{"formula": "gas-phase reaction GeMe3(OEt) → GeHMe3 + MeCHO", "xc": "CCSD(T)//PBE0-D3(BJ)", "remark": "not checked against measurements", "single-step barrier height in enthalpy at 298 K [kJ/mol]": 262.0}